Computed values

| Formula | Symmetry | Functional | Result |
|---|---|---|---|
| PaTe2At2 | C2/m, monoclinic | r²SCAN+rVV10 | hull distance 10 meV/atom; mass density 7.50 g cm⁻³; formation enthalpy with spin-orbit coupling -0.719 eV/atom |
| YMgO(BO3) | Pnma | r²SCAN | avg. Bader vol. (Mg) 5.1 Å³; avg. Bader vol. (Y) 12.0 Å³; avg. Bader vol. (B) 1.7 Å³; avg. Bader vol. (O) 15.4 Å³ |
| lithium uranium plutonium sulfide (LiUPuS4) | Imma, orthorhombic | r²SCAN+rVV10 | volume per atom 26.0 Å³ per atom |
| lead gallium plutonium oxide (PbGaPuO5) | C2/c, monoclinic | r²SCAN+U | hull distance 117 meV/atom; mass density 8.15 g cm⁻³ |
| potassium lead chloride | P2_1/c, monoclinic | r²SCAN+rVV10 shifted to the HSE06 gap | refractive index n along [010] at λ = 589 nm 2.08; 589 nm refractive index for polarization 20° off the c-axis 2.08; refractive index at 589 nm for light polarized at 20° to a 2.09 |
| Ta-Fe-Pd compound TaFePd6 | P4/mmm, tetragonal | r²SCAN | minimum Pd–Pd interatomic distance 2.75 Å; Ta–Pd nearest-neighbor distance 2.75 Å; Fe–Pd nearest-neighbor distance 2.76 Å |
| rock salt zinc oxide | Fm-3m, cubic | r²SCAN shifted to the HSE06 gap | direct optical absorption onset E_onset at 10 μm⁻¹ 4.36 eV; direct absorption coefficient at 589 nm 0.00 per μm; photovoltaic efficiency limit of a 0.5 μm film from direct optical transitions 0.0 % |
| CaAgSn2Se4 | P2/m | r²SCAN+rVV10 | average net Bader charge per Ag atom 0.39 e; average net Bader charge per Ca atom 1.47 e; average net Bader charge per Sn atom 1.02 e; average net Bader charge per Se atom -0.97 e |
| CaEu2SbO6 | P21/c | r²SCAN | average net Bader charge per Ca atom 1.57 e; average net Bader charge per Eu atom 1.88 e; average net Bader charge per Sb atom 3.03 e; average net Bader charge per O atom -1.39 e |
| Pd4Au5 | Immm | r²SCAN | unscreened Drude plasma energy 6.06 eV; smallest eigenvalue of the unscreened plasma frequency tensor 5.99 eV; position of the lowest plasmon resonance 23.61 eV; quasi-static Q_LSPR (−ε1/ε2) at 633 nm 0.50; αs (opaque sample) 34 %; light transmittance τv of a 10 nm layer 29 % |
| manganese zinc nitride (Mn2ZnN) | C2/m, monoclinic | r²SCAN | EFG Vzz (Mn) 1.42 ×10²¹ V/m²; ηQ(Mn) 0.76; magnitude of the Mn quadrupole coupling constant 11.3 MHz; maximum manganese nuclear quadrupole resonance (NQR) frequency 3.12 MHz; EFG Vzz (Zn) -4.70 ×10²¹ V/m²; ηQ(Zn) 0.36 |
| titanium niobium tin carbide (TiNbSnC) | P-3m1, trigonal | r²SCAN | DOS at the Fermi level (SOC included) 0.45 per eV per atom |
| lithium silver iridium oxide (LiAg3Ir2O6) | C2/m, monoclinic | HSE06 | theoretical energy band gap 0.85 eV |
| Tl3Bi3PaS8 | R-3m | HSE06 | theoretical energy band gap 0.85 eV |
| palladium tin silicide (Pd5SnSi) | P4/mmm, tetragonal | r²SCAN | ρλ along the worst axis 32.3 ×10⁻¹⁶ Ω m² |
| rutile platinum dioxide | P4_2/mnm, tetragonal | r²SCAN | CIE 1976 lightness 61; a* (CIELAB colour) 0.00; colour coordinate b* -1; C*ab 1 |